Calculated properties

Formula & Symmetry & Method & Remark & Formation energy per atom [eV per atom] \\
\hline
Zr2AgAl & P4/mmm & r2SCAN+SOC & - & -0.29 \\
HfCuZn & Immm & DFT-PBEsol & - & -0.19 \\
ZrNi2Cd3 & P6/mmm & DFT-HSE06 & - & 0.10 \\
AuInPd2 & Pmm2 & DFT-r2SCAN & - & -0.32 \\
NaGaSe2S & Cm & PET-OMAD-S (machine-learned potential) & - & -0.48 \\
Ca2PdPt3 & R-3m & DFT (LDA) & doubtful: it includes the strain energy of another functional's geometry & -0.93 \\
ordered CdSe0.25Te0.75 & P3m1 & PET-OMat-S (machine-learned potential) & - & -0.49 \\
KBaP & F-43m & DFT-PBEsol & - & -0.69 \\
InGa5N5Sb & P3m1 & DFT (LDA) & - & -0.43 \\
Au3AgZn2 & P4/mmm & MACE-MPA-0 (machine-learned potential) & - & -0.17 \\
TaNbInC & P-6m2 & MS0 & - & -0.42 \\
Ba2GeTe4 & P2_1/m & DFT-PBEsol & - & -1.02 \\
WMoRuNi & Pmmm & optPBE-vdW & - & -0.01 \\
Mo3Rh & Fm-3m & BEEF-vdW & - & 0.20 \\
WMo2Pt & P4_2/mmc & MACE-MPA-0 (machine-learned potential) & - & -0.12 \\
ordered YIn1.5Ga1.5N4 & P3m1 & PET-OMat-S (machine-learned potential) & - & -0.47 \\
ordered Ba0.375Sr0.625Sn2 & Pm & DFT-PBEsol & - & -0.56 \\
ordered ZnS0.5Se0.5 & I-42d & SG4 & doubtful: it includes the strain energy of another functional's geometry & -0.68 \\
LaAu4Zn & F-43m & r2SCAN+D3(BJ) & - & -0.41 \\
K2GeF2Cl4 & I4/mmm & DFT-r2SCAN & - & -2.04 \\
Ga4Al4NAs7 & R3m & PET-OMat-S (machine-learned potential) & - & -0.33 \\
Ta4AuSiC2 & P-6m2 & DFT-r2SCAN & - & -0.54 \\
IrRhSn4 & P4/mmm & DFT-r2SCAN & - & -0.35 \\
ordered W1.5Mo1.5Rh & P-4m2 & SOGGA & - & 0.10 \\